N12 predicts that a neutral H interstitial defect (H_i) in Ca2Pt4GaSi3 (No. 115) (40-atom simulation cell, with respect to the elemental phases) (remark: doubtful: it includes the strain energy of another functional's geometry) has a defect formation energy of 0.4 eV. MACE-MPA-0 (machine-learned potential) gives a neutral H interstitial in LaY4Se5 (R-3m) (30-atom cell, from the pure elements) a defect formation energy of -0.2 eV. hybrid DFT (HSE06) gives a neutral W antisite on the Al site (W_Al) in W5AlN6 (No. 156) (48-atom simulation cell, with respect to the elemental phases) (remark: doubtful: it includes the strain energy of another functional's geometry) a defect formation energy of 2.4 eV. vdW-DF3-opt1 predicts that a neutral In monovacancy (V_In) (site 1 of 2) in Sr9In3O2 (No. 164) (28-atom simulation cell, with respect to the elemental phases) (remark: doubtful: it includes the strain energy of another functional's geometry) has a defect formation energy of 2.0 eV. HSE06+D3(BJ) gives a neutral Se monovacancy (V_Se) (site 6 of 8) in Ta2Sn3S2Se8 (No. 156) (45-atom simulation cell, with respect to the elemental phases) (remark: doubtful: it includes the strain energy of another functional's geometry) a defect formation energy of 1.8 eV. DFT-PBEsol predicts that a neutral Ta monovacancy (V_Ta) in TiTa2Mo3 (No. 123) (24-atom simulation cell, with respect to the elemental phases) has a defect formation energy of 4.5 eV. DFT (r2SCAN) gives a neutral N vacancy in Ti2BN (Cmcm) (32-atom cell, from the pure elements) a defect formation energy of 3.8 eV. HSE06+D3(BJ) gives a neutral Te antisite on the Se site (Te_Se) (site 4 of 6) in ZrTiSe3Te (No. 6) (24-atom simulation cell, with respect to the elemental phases) (remark: doubtful: it includes the strain energy of another functional's geometry) a defect formation energy of 0.7 eV. MACE-MPA-0 (machine-learned potential) gives a neutral Hf vacancy in HfTiCu2Ge4 (P4mm) (32-atom cell, from the pure elements) a defect formation energy of 3.1 eV. DFT (r2SCAN) gives a neutral O interstitial in In5Ga3P8 (Cm) (32-atom cell, from the pure elements) a defect formation energy of -1.7 eV. r²SCAN+rVV10 gives a neutral W antisite on the Se site (W_Se) (site 4 of 7) in W3MoSSe7 (No. 6) (24-atom simulation cell, with respect to the elemental phases) a defect formation energy of 6.2 eV. DFT-PBEsol predicts that a neutral Sn antisite on the Se site (Sn_Se) (site 4 of 4) in Pb7SnSe8 (No. 2) (32-atom simulation cell, with respect to the elemental phases) (remark: doubtful) has a defect formation energy of 2.3 eV. hybrid DFT (HSE06) predicts that a neutral Ni monovacancy (V_Ni) in NiAu2In (No. 123) (32-atom simulation cell, with respect to the elemental phases) (remark: doubtful: it includes the strain energy of another functional's geometry) has a defect formation energy of 0.1 eV. hybrid DFT (HSE06) predicts that a neutral Rh monovacancy (V_Rh) in CaMg2Rh (No. 63) (32-atom simulation cell, with respect to the elemental phases) (remark: doubtful: it includes the strain energy of another functional's geometry) has a defect formation energy of 1.7 eV. DFT-PBEsol gives a neutral C monovacancy (V_C) in Ti3CAsN (No. 164) (48-atom simulation cell, with respect to the elemental phases) a defect formation energy of 2.2 eV. optB88-vdW predicts that a neutral Se monovacancy (V_Se) in Pd2AgSe4 (No. 227) (56-atom simulation cell, with respect to the elemental phases) (remark: doubtful: it includes the strain energy of another functional's geometry) has a defect formation energy of 1.0 eV. DFT-PBEsol predicts that a neutral La monovacancy (V_La) in La3RhAg2In3 (No. 157) (27-atom simulation cell, with respect to the elemental phases) has a defect formation energy of 2.8 eV. DFT (r2SCAN) predicts that a neutral O monovacancy (V_O) in LuScB2O6 (No. 148) (40-atom simulation cell, with respect to the elemental phases) has a defect formation energy of 6.9 eV. r²SCAN+D4+SOC gives a neutral Ba monovacancy (V_Ba) (16-fold site) in Ba5Al5Si (No. 187) (44-atom simulation cell, with respect to the elemental phases) (remark: doubtful) a defect formation energy of 1.6 eV. r²SCAN+D3(BJ)-ATM+SOC predicts that a neutral P monovacancy (V_P) (site 1 of 2) in In2NP (No. 156) (32-atom simulation cell, with respect to the elemental phases) (remark: doubtful: it includes the strain energy of another functional's geometry) has a defect formation energy of 1.4 eV. MACE-MPA-0 (machine-learned potential) gives a neutral Ru-on-W antisite in WRu3Ge4 (R3) (32-atom cell, from the pure elements) a defect formation energy of -0.7 eV. DFT-PBEsol gives a neutral Au monovacancy (V_Au) (next to 6 In and 3 Y) in YAuIn (No. 157) (27-atom simulation cell, with respect to the elemental phases) a defect formation energy of 1.6 eV. hybrid DFT (HSE06) gives a neutral O monovacancy (V_O) in YRuPO (No. 129) (32-atom simulation cell, with respect to the elemental phases) (remark: doubtful: it includes the strain energy of another functional's geometry) a defect formation energy of 5.3 eV. hybrid DFT (HSE06) gives a neutral Na monovacancy (V_Na) in NaHgF3 (No. 161) (40-atom simulation cell, with respect to the elemental phases) (remark: doubtful: it includes the strain energy of another functional's geometry) a defect formation energy of 6.6 eV.